First-principles data

| Crystal | Space group | Theory | Result |
|---|---|---|---|
| Pb2NiWO6 | Fm-3m | r²SCAN+U shifted to the HSE06 gap | direct-transition absorption onset at α = 10 × 10⁴ cm⁻¹ 4.19 eV; α_direct at λ = 589 nm 0.00 per μm; ideal PCE at 0.5 μm absorber thickness (direct transitions only) 0.1 % |
| FeNi12Sb3 | P4/mmm, tetragonal | DFT (r2SCAN) | DOS at the Fermi level 0.88 per eV per atom |
| CuCdSnO4 | Imma | r²SCAN+U | n(Sn 5p) per atom summed over filled states 0.9; centre of gravity of the occupied Sn 5p states with respect to the top of the valence band -3.98 eV; n(O 2p) per atom summed over filled states 5.1; centre of gravity of the occupied O 2p states with respect to the top of the valence band -2.68 eV |
| Sr4SnN4 | P-1, triclinic | r²SCAN shifted to the HSE06 gap | 589 nm refractive index along an indicatrix axis inclined at 32° to b 2.62; index of refraction at 589 nm for light polarized 50° from the c-axis 2.68; index of refraction at 589 nm along a principal axis tilted 19° from a 2.80 |
| Pb4HgSe5 | I4/mmm, tetragonal | r²SCAN+rVV10 | imaginary part of the dielectric constant due to interband transitions at 3 eV 28; imaginary part of the dielectric constant due to interband transitions at 5 eV 4.5 |
| RbLiZnSe2 | I-4m2, tetragonal | hybrid DFT (HSE06) | computed bandgap energy 2.9 eV |
| Bi2CuTiO6 | P21/c, monoclinic | DFT (r2SCAN) | valence-band separation E_v1 − E_v2 within the VBM spin channel 0.14 eV |
| Ta10Ge7 | P-31m, trigonal | DFT (r2SCAN) | lightness in the CIE L*a*b* color space 78; color coordinate a* 2; b* value 5; CIE 1976 a,b chroma 6 |
| K2YbP4O12 | I-4, tetragonal | hybrid DFT (HSE06) | computed bandgap energy 2.5 eV |
| KPb2NpBr8 | P2/m, monoclinic | r²SCAN+U | average QTAIM charge of K 0.85 e; average QTAIM charge of Pb 1.24 e; average QTAIM charge of Np 2.01 e; average QTAIM charge of Br -0.67 e |
| In4B6O15 | R3, rhombohedral | DFT (r2SCAN) | shear modulus of elasticity 36.8 GPa; Young's modulus 94.5 GPa; Poisson's coefficient ν 0.29; theoretical density 3.85 g/cm³; K 62.4 GPa; universal elastic anisotropy index 2.2 |
| ScCr6GaGe5 | Pm, monoclinic | DFT (r2SCAN) | n(Sc 3d) per atom summed over filled states 1.9; Sc 3d-band center vs. E_F (occupied states) -2.26 eV; n(Cr 3d) per atom summed over filled states 5.1; Cr 3d-band center vs. E_F (occupied states) -2.28 eV; n(Ga 4s) per atom summed over filled states 1.2; Ga 4s-band center vs. E_F (occupied states) -6.40 eV |
| RbSeS2 | P1, triclinic | hybrid DFT (HSE06) | computed bandgap energy 2.0 eV |
| Ba2MgAg3In4 | P-4m2, tetragonal | DFT (r2SCAN) | Mg quadrupolar coupling magnitude 2.43 MHz; max. NQR freq. (Mg) 0.730 MHz |
| BaIr2Cu | R3m, rhombohedral | DFT (r2SCAN) | DOS at the Fermi level 0.49 per eV per atom |
| Tl6SBr4 | P4/mnc | r²SCAN+rVV10 | shear modulus of elasticity 11.4 GPa; Young's modulus 28.8 GPa; Poisson's coefficient ν 0.26; theoretical density 7.55 g/cm³; K 19.9 GPa; universal elastic anisotropy index 0.15 |
| Cs6CdBr8 | Fm-3m, cubic | r²SCAN+rVV10 | mean atoms-in-molecules (AIM) basin volume for Cs 39.9 Å3; mean atoms-in-molecules (AIM) basin volume for Cd 17.7 Å3; mean atoms-in-molecules (AIM) basin volume for Br 44.2 Å3 |
| Tl2CaInBr5 | Cmc21, orthorhombic | r²SCAN+rVV10 | formation energy per atom -1.3 eV per atom |
| Cs2TlPb2F7 | C2/m | DFT (r2SCAN) | hole band mass in a direction inclined at 8° to [100] 0.92 m_0; m*_h,b 1.0 m_0; hole effective mass at 8° from the normal to the ab plane 2.9 m_0 |
| GdBiOSe2 | P4/nmm | r²SCAN+rVV10 | magnetic ordering temperature in the mean-field approximation 11 K; Curie–Weiss θ -24 K; magnon bandwidth W 0.73 meV; largest spin-wave velocity 0.13 km/s |
| Ru2MoGa | Fm-3m, cubic | DFT (r2SCAN) | n(Ru 4d) per atom summed over filled states 7.3; Ru 4d-band center vs. E_F (occupied states) -3.42 eV; n(Mo 4d) per atom summed over filled states 5.0; Mo 4d-band center vs. E_F (occupied states) -3.75 eV; n(Ga 4s) per atom summed over filled states 1.1; Ga 4s-band center vs. E_F (occupied states) -7.97 eV |
| AgIn2Ga2 | Ibam, orthorhombic | DFT (r2SCAN) | volume 22 Å^3/atom |
| ErCdGa | P-62m, hexagonal | DFT (r2SCAN) | Er 5d partial density of states at the Fermi level per eV per Er atom 0.24; Cd 4d partial density of states at the Fermi level per eV per Cd atom 0.004; Ga 4s partial density of states at the Fermi level per eV per Ga atom 0.002; Ga 4p partial density of states at the Fermi level per eV per Ga atom 0.073 |
| NaSc(HPO4)2 | Cc | r²SCAN shifted to the HSE06 gap | direct-transition absorption onset at α = 1 × 10⁴ cm⁻¹ 7.17 eV; computed onset–gap separation (E_onset − E_gap) 0.06 eV; direct-transition absorption onset at α = 10 × 10⁴ cm⁻¹ 7.34 eV; α_direct at λ = 589 nm 0.00 per μm; ideal PCE at 0.5 μm absorber thickness (direct transitions only) 0.0 % |